formula, space group, system, observed, method, remark, result
beryllium iodide (BeI2), #43, temperature: 300, -, HSE06 hybrid DFT, -, "maximum directional lattice thermal conductivity κ_lat at T = 300 K (BTE with HSE06 force constants) 0.57 W/(m K); κL,avg (300 K, isotopically pure, BTE, HSE06) 0.44 W/(m K); 4-phonon scattering normalised by total scattering for heat-transporting modes at 300 K (phonon Boltzmann equation, HSE06 hybrid DFT) 26.0 %; phonon mean-free-path at a normalised accumulated thermal conductivity of 0.5 at 300 K (Peierls–Boltzmann equation, HSE06) 9.5 nm; κph(300 K) along a from HSE06 Boltzmann transport calculations 0.57 W/(m K); HSE06 phonon thermal conductivity in the b direction at 300 K from Boltzmann transport theory 0.44 W/(m K)"
Ni10Ge3O16, #166, temperature: 300, -, HSE06 hybrid DFT, without scattering by spins, "maximum directional lattice thermal conductivity κ_lat at T = 300 K (BTE with HSE06 force constants) 17.13 W/(m K); κL,avg (300 K, isotopically pure, BTE, HSE06) 16.99 W/(m K); κph(300 K) along a from HSE06 Boltzmann transport calculations 16.44 W/(m K); HSE06 phonon thermal conductivity in the b direction at 300 K from Boltzmann transport theory 16.44 W/(m K); BTE-predicted c-direction phonon thermal conductivity κph at 300 K in HSE06 17.13 W/(m K)"
TaBO4, I41/amd, temperature: 300, -, HSE06 hybrid DFT, -, "maximum directional lattice thermal conductivity κ_lat at T = 300 K (BTE with HSE06 force constants) 55.72 W/(m K); κL,avg (300 K, isotopically pure, BTE, HSE06) 48.54 W/(m K); 4-phonon scattering normalised by total scattering for heat-transporting modes at 300 K (phonon Boltzmann equation, HSE06 hybrid DFT) 2.5 %; phonon mean-free-path at a normalised accumulated thermal conductivity of 0.5 at 300 K (Peierls–Boltzmann equation, HSE06) 196.1 nm; κph(300 K) along a from HSE06 Boltzmann transport calculations 44.69 W/(m K); HSE06 phonon thermal conductivity in the b direction at 300 K from Boltzmann transport theory 44.69 W/(m K)"
CuSiO3, #62, temperature: 300, -, HSE06 hybrid DFT, without scattering by spins, "maximum directional lattice thermal conductivity κ_lat at T = 300 K (BTE with HSE06 force constants) 20.69 W/(m K); κL,avg (300 K, isotopically pure, BTE, HSE06) 13.78 W/(m K); κph(300 K) along a from HSE06 Boltzmann transport calculations 20.69 W/(m K); HSE06 phonon thermal conductivity in the b direction at 300 K from Boltzmann transport theory 10.12 W/(m K); BTE-predicted c-direction phonon thermal conductivity κph at 300 K in HSE06 9.79 W/(m K)"
FeIrSb5Te, #12, "temperature: 300, grain: 50", -, HSE06 hybrid DFT, k-mesh untested, "maximum directional lattice thermal conductivity κ_lat at T = 300 K (BTE with HSE06 force constants) 14.68 W/(m K); κL,avg (300 K, isotopically pure, BTE, HSE06) 14.14 W/(m K); κph(300 K) along a from HSE06 Boltzmann transport calculations 14.45 W/(m K); HSE06 phonon thermal conductivity in the b direction at 300 K from Boltzmann transport theory 13.85 W/(m K); BTE-predicted c-direction phonon thermal conductivity κph at 300 K in HSE06 13.46 W/(m K)"
SiB2O5, #4, temperature: 300, -, HSE06 hybrid DFT, -, "maximum directional lattice thermal conductivity κ_lat at T = 300 K (BTE with HSE06 force constants) 28.88 W/(m K); κL,avg (300 K, isotopically pure, BTE, HSE06) 20.87 W/(m K); 4-phonon scattering normalised by total scattering for heat-transporting modes at 300 K (phonon Boltzmann equation, HSE06 hybrid DFT) 9.3 %; phonon mean-free-path at a normalised accumulated thermal conductivity of 0.5 at 300 K (Peierls–Boltzmann equation, HSE06) 61.6 nm; κph(300 K) along a from HSE06 Boltzmann transport calculations 14.19 W/(m K); HSE06 phonon thermal conductivity in the b direction at 300 K from Boltzmann transport theory 18.58 W/(m K)"
Ti2GeO6, #60, temperature: 300, -, HSE06 hybrid DFT, -, "maximum directional lattice thermal conductivity κ_lat at T = 300 K (BTE with HSE06 force constants) 8.24 W/(m K); κL,avg (300 K, isotopically pure, BTE, HSE06) 7.17 W/(m K); 4-phonon scattering normalised by total scattering for heat-transporting modes at 300 K (phonon Boltzmann equation, HSE06 hybrid DFT) 6.3 %; phonon mean-free-path at a normalised accumulated thermal conductivity of 0.5 at 300 K (Peierls–Boltzmann equation, HSE06) 47.4 nm; κph(300 K) along a from HSE06 Boltzmann transport calculations 6.76 W/(m K); HSE06 phonon thermal conductivity in the b direction at 300 K from Boltzmann transport theory 6.25 W/(m K)"
AlWO4, C2/m, temperature: 300, -, HSE06 hybrid DFT, -, "maximum directional lattice thermal conductivity κ_lat at T = 300 K (BTE with HSE06 force constants) 44.39 W/(m K); κL,avg (300 K, isotopically pure, BTE, HSE06) 32.09 W/(m K); 4-phonon scattering normalised by total scattering for heat-transporting modes at 300 K (phonon Boltzmann equation, HSE06 hybrid DFT) 2.6 %; phonon mean-free-path at a normalised accumulated thermal conductivity of 0.5 at 300 K (Peierls–Boltzmann equation, HSE06) 69.7 nm; κph(300 K) along a from HSE06 Boltzmann transport calculations 24.49 W/(m K); HSE06 phonon thermal conductivity in the b direction at 300 K from Boltzmann transport theory 44.39 W/(m K)"
beryllium vanadium oxide (Be3V2O8), #5, temperature: 300, -, HSE06 hybrid DFT, -, "maximum directional lattice thermal conductivity κ_lat at T = 300 K (BTE with HSE06 force constants) 14.12 W/(m K); κL,avg (300 K, isotopically pure, BTE, HSE06) 10.57 W/(m K); 4-phonon scattering normalised by total scattering for heat-transporting modes at 300 K (phonon Boltzmann equation, HSE06 hybrid DFT) 4.5 %; phonon mean-free-path at a normalised accumulated thermal conductivity of 0.5 at 300 K (Peierls–Boltzmann equation, HSE06) 46.6 nm; κph(300 K) along a from HSE06 Boltzmann transport calculations 13.53 W/(m K); HSE06 phonon thermal conductivity in the b direction at 300 K from Boltzmann transport theory 8.38 W/(m K)"
BaCu2GeO4, #142, temperature: 300, -, HSE06 hybrid DFT, -, "maximum directional lattice thermal conductivity κ_lat at T = 300 K (BTE with HSE06 force constants) 2.05 W/(m K); κL,avg (300 K, isotopically pure, BTE, HSE06) 1.40 W/(m K); 4-phonon scattering normalised by total scattering for heat-transporting modes at 300 K (phonon Boltzmann equation, HSE06 hybrid DFT) 12.2 %; phonon mean-free-path at a normalised accumulated thermal conductivity of 0.5 at 300 K (Peierls–Boltzmann equation, HSE06) 5.7 nm; κph(300 K) along a from HSE06 Boltzmann transport calculations 1.07 W/(m K); HSE06 phonon thermal conductivity in the b direction at 300 K from Boltzmann transport theory 1.07 W/(m K)"
Cd2SeS, #156, temperature: 300, -, HSE06 hybrid DFT, -, "maximum directional lattice thermal conductivity κ_lat at T = 300 K (BTE with HSE06 force constants) 10.53 W/(m K); κL,avg (300 K, isotopically pure, BTE, HSE06) 10.29 W/(m K); 4-phonon scattering normalised by total scattering for heat-transporting modes at 300 K (phonon Boltzmann equation, HSE06 hybrid DFT) 33.1 %; phonon mean-free-path at a normalised accumulated thermal conductivity of 0.5 at 300 K (Peierls–Boltzmann equation, HSE06) 278.8 nm; κph(300 K) along a from HSE06 Boltzmann transport calculations 9.81 W/(m K); HSE06 phonon thermal conductivity in the b direction at 300 K from Boltzmann transport theory 9.81 W/(m K)"
HgGaAlSiAs4, #7, -, -, HSE06 hybrid DFT, -, maximum directional lattice thermal conductivity κ_lat at T = 300 K (BTE with HSE06 force constants) 7.32 W/(m K); HSE06 lattice thermal conductivity for 50 nm grains normalized to the bulk value at 300 K 30 %
Cs4Sr4(AsO3)3(BO3), #146, temperature: 300, -, HSE06 hybrid DFT, -, "maximum directional lattice thermal conductivity κ_lat at T = 300 K (BTE with HSE06 force constants) 0.52 W/(m K); κL,avg (300 K, isotopically pure, BTE, HSE06) 0.51 W/(m K); 4-phonon scattering normalised by total scattering for heat-transporting modes at 300 K (phonon Boltzmann equation, HSE06 hybrid DFT) 25.0 %; phonon mean-free-path at a normalised accumulated thermal conductivity of 0.5 at 300 K (Peierls–Boltzmann equation, HSE06) 16.1 nm; κph(300 K) along a from HSE06 Boltzmann transport calculations 0.52 W/(m K); HSE06 phonon thermal conductivity in the b direction at 300 K from Boltzmann transport theory 0.52 W/(m K)"
yttrium copper oxide (Y2Cu2O5), #59, temperature: 300, -, HSE06 hybrid DFT, without scattering by spins, "maximum directional lattice thermal conductivity κ_lat at T = 300 K (BTE with HSE06 force constants) 7.11 W/(m K); κL,avg (300 K, isotopically pure, BTE, HSE06) 5.86 W/(m K); κph(300 K) along a from HSE06 Boltzmann transport calculations 5.85 W/(m K); HSE06 phonon thermal conductivity in the b direction at 300 K from Boltzmann transport theory 7.11 W/(m K); BTE-predicted c-direction phonon thermal conductivity κph at 300 K in HSE06 4.58 W/(m K)"
α-AlF3, R-3c, temperature: 300, "AlF3 (phase not stated): thermal conductivity 0.31 W/(m K) (cross-plane, 0.194-0.544 um film on sapphire)", HSE06 hybrid DFT, -, "maximum directional lattice thermal conductivity κ_lat at T = 300 K (BTE with HSE06 force constants) 20.27 W/(m K); κL,avg (300 K, isotopically pure, BTE, HSE06) 17.98 W/(m K); 4-phonon scattering normalised by total scattering for heat-transporting modes at 300 K (phonon Boltzmann equation, HSE06 hybrid DFT) 8.7 %; phonon mean-free-path at a normalised accumulated thermal conductivity of 0.5 at 300 K (Peierls–Boltzmann equation, HSE06) 9.3 nm; κph(300 K) along a from HSE06 Boltzmann transport calculations 16.83 W/(m K); HSE06 phonon thermal conductivity in the b direction at 300 K from Boltzmann transport theory 16.83 W/(m K)"
GeB2Te, I-42d, temperature: 300, -, HSE06 hybrid DFT, -, "maximum directional lattice thermal conductivity κ_lat at T = 300 K (BTE with HSE06 force constants) 88.88 W/(m K); κL,avg (300 K, isotopically pure, BTE, HSE06) 208.07 W/(m K); 4-phonon scattering normalised by total scattering for heat-transporting modes at 300 K (phonon Boltzmann equation, HSE06 hybrid DFT) 2.7 %; phonon mean-free-path at a normalised accumulated thermal conductivity of 0.5 at 300 K (Peierls–Boltzmann equation, HSE06) 306.6 nm; κph(300 K) along a from HSE06 Boltzmann transport calculations 88.88 W/(m K); HSE06 phonon thermal conductivity in the b direction at 300 K from Boltzmann transport theory 88.88 W/(m K)"